Calculated properties

## GaN(0001), with three F for every four top Ga atoms, etch step *GaF2 + *N + HF(g) + H2O(g) → *GaF2-F + *N-H + H2O(g) (HF splitting its H-F bond over GaF2 and N, with H2O as the proton's relay), 1.05 nm² cell
r²SCAN+rVV10 results
remark: not checked against measurements; the polar slab has an unscreened field
E_ads of both molecules together before reaction (negative if bound): -3.26 eV

## α-cristobalite SiO2(101) with 4.9 single silanols per nm², reaction O-Mo(NtBu)2(NMe2)* + H2O + H2O → O-Mo(NtBu)2(OH)* + HNMe2 + H2O (co-reactant's ligand exchange; following O-H* + Mo(NtBu)2(NMe2)2 → O-Mo(NtBu)2(NMe2)* + HNMe2; the grafted Mo is bonded to one O of the surface), 1.63 nm² cell
ωB97M-V//r²SCAN+rVV10 results
remark: not checked against measurements
binding energy of both co-adsorbed molecules before reaction, negative if bound: -0.68 eV
ΔE_rxn from the separated reactants to the separated products: 0.22 eV
ΔE_rxn from the separated reactants to the separated products, at the most favourable site found: -0.05 eV
ΔE_rxn from the separated reactants to the adsorbed products, prior to desorption: -1.42 eV
E(both gaseous products desorbed) − E(both adsorbed): 1.63 eV

## β-Si3N4(0001) with 6.0 Si-H and 6.0 NH per nm², etch step (*N)2(*NH)SiH + HF(g) + H2O(g) → (*N)2(*NH)SiF + H2(g) + H2O(g) (HF replacing H, with H2O as the proton's relay), in-plane supercell area: 1.50 nm2
HSE06-D3(BJ)//r²SCAN+rVV10 results
remark: not checked against measurements
E_ads of both molecules together before reaction (negative if bound): -0.94 eV
ΔE_rxn (separated reactants → separated products): -1.43 eV
ΔE_rxn (separated reactants → adsorbed products, before desorption): -1.82 eV
E_des,total (both gaseous products): 0.39 eV

## Si(100)-(2×1) passivated with one H per dimer atom (two per dimer), etch step (*Ge)(*Si)(*SiH)SiF + HF(g) + H2O(g) → (*Ge)(*Si)SiF2 + *SiH2 + H2O(g) (HF breaking the Si-Si dimer bond, with H2O as the proton's relay; Ge in place of one of the site's Si neighbours), in-plane supercell area: 1.18 nm2
rev-vdW-DF2//r²SCAN+rVV10 results
remark: not checked against measurements
E_ads of both molecules together before reaction (negative if bound): -0.74 eV
ΔE_rxn (separated reactants → separated products): -1.43 eV
ΔE_rxn (separated reactants → adsorbed products, before desorption): -1.62 eV
E_des of the gaseous product: 0.19 eV